We ran r2SCAN meta-GGA on the (10-11) surface of Zr3Ti2Si3 (space group P63/mcm) and found that its specific surface energy is 2.18 J m⁻².
We ran r2SCAN+U on the (10-13) surface plane of Ni2Mo3O8 (space group #186) (remark: perhaps lowered by a distortion) and found that its specific surface energy is 1.35 J m⁻².